When Al diffusion along the symmetrical [1-10] tilt boundary (Σ = 3, (112) boundary plane) in face-centred cubic Rh is calculated with RPBE (remark: the same calculation in r2SCAN missed its lab check), the diffusion activation energy along [1-10], including any defect formation is 2.24 eV, the diffusion activation energy along [11-1], including any defect formation is 2.31 eV, the minimum activation energy over directions, referenced to bulk diffusion is -0.96 eV and the Qgb,min − Q_bulk + E_seg is -1.05 eV.